orthorhombic MoTa$_2$W$_3$ (Amm2) by r2SCAN → resistivity at 300 K 4.4 μΩ cm
orthorhombic AgCuZn$_2$ (Pmmn), with the lattice vectors of PdCuZn$_2$ by r2SCAN → resistivity at 300 K 4.5 μΩ cm
orthorhombic VWCu$_2$ (Cmmm), with the lattice vectors of VWIr$_2$ by PBEsol → resistivity at 300 K 35.2 μΩ cm
trigonal Sr$_2$YS$_3$ (P-3m1), with the lattice vectors of Ca$_2$YS$_3$ by r2SCAN → resistivity at 300 K 25.2 μΩ cm
tetragonal MgSr$_2$Al$_7$ (P-4m2) by r2SCAN → resistivity at 300 K 16.9 μΩ cm
L12 Pd$_3$Au by r2SCAN → resistivity at 300 K 6.7 μΩ cm
CaNi2Ge2 (I4/mmm) by PBEsol → resistivity at 300 K 17.5 μΩ cm
hexagonal V$_4$GePN$_2$ (P-6m2) by r2SCAN → resistivity at 300 K 45.1 μΩ cm
BaLa2Cu (P4mm), on the lattice of BaLa2Ag by PBEsol → resistivity at 300 K 103.4 μΩ cm
tetragonal WTiSi$_2$ (P4mm) by PBEsol → resistivity at 300 K 14.0 μΩ cm
trigonal SrMgAg$_2$Zn$_2$ (P-3m1) by PBEsol → resistivity at 300 K 10.1 μΩ cm
trigonal AuCuCoSn (P3m1) by PBEsol → resistivity at 300 K 26.2 μΩ cm
HfTaAu (P4/nmm) by PBEsol → resistivity at 300 K 29.3 μΩ cm
tetragonal PtZn$_2$In (I-4m2) by r2SCAN → resistivity at 300 K 9.4 μΩ cm
tetragonal CaNiAsN (P4/nmm) by r2SCAN → resistivity at 300 K 40.3 μΩ cm
orthorhombic ZrHf$_3$C$_4$ (Pmmm), with the lattice vectors of ZrNb$_3$C$_4$ by r2SCAN → resistivity at 300 K 11.1 μΩ cm
rhombohedral Zr$_2$WTa$_3$ (R-3m) by r2SCAN → resistivity at 300 K 63.3 μΩ cm
hexagonal Ti$_4$GaO$_2$S (P-6m2) by PBEsol → resistivity at 300 K 145.2 μΩ cm
cubic TaNb$_6$Zn (Pm-3) by PBEsol (remark: doubtful) → resistivity at 300 K 113.8 μΩ cm
C40 VSi$_2$ by PBEsol → resistivity at 300 K 47.6 μΩ cm [measured: resistivity = 66 μΩ cm (hexagonal)]
trigonal BaSrPt$_2$As$_2$ (P-3m1) by r2SCAN → resistivity at 300 K 67.0 μΩ cm
rhombohedral Ti$_2$CAs (R-3m) by r2SCAN → resistivity at 300 K 42.5 μΩ cm
cubic MgPtPdAl (F-43m) by PBEsol → resistivity at 300 K 6.9 μΩ cm
hexagonal La$_2$LiZnSi$_2$ (P-6m2) by r2SCAN → resistivity at 300 K 95.0 μΩ cm
hexagonal LuCd$_2$ (P6/mmm) by PBEsol → resistivity at 300 K 16.7 μΩ cm
tetragonal AgMgSn (I4mm) by PBEsol → resistivity at 300 K 11.7 μΩ cm
tetragonal MoW$_3$ (P4/mmm) by PBEsol → resistivity at 300 K 5.9 μΩ cm
monoclinic TiW$_2$NbC$_2$ (Pm) by r2SCAN → resistivity at 300 K 22.5 μΩ cm
cubic YAuAgIn (F-43m) by r2SCAN → resistivity at 300 K 23.0 μΩ cm
orthorhombic TiMoZnAl (Pmmm), with the lattice vectors of TiMoAuAl by r2SCAN → resistivity at 300 K 19.3 μΩ cm
hexagonal Ir$_2$Cu$_3$Al$_3$ (P-62m) by PBEsol → resistivity at 300 K 13.0 μΩ cm
rhombohedral Zr$_2$AlN (R3m), with the lattice vectors of Zr$_2$GaN by r2SCAN → resistivity at 300 K 25.4 μΩ cm